DFT results

Task: estimate the DFT-LDA result for CuInSn [P4/nmm].
Answer: volume per atom 20.5 Å³ per atom

Q: What does TM give for Sr3PbTe4 [P4/mmm]?
A: The volume per atom is 36.1 Å³ per atom.

Q: What does DFT (PBEsol) give for Cu2SiS3 [Imm2] (-0.75% biaxial strain in the (010) plane)?
A: The volume per atom is 16.9 Å³ per atom.

Q: What does WC give for YLaAl2Si2 [P-3m1]?
A: The volume per atom is 21.0 Å³ per atom.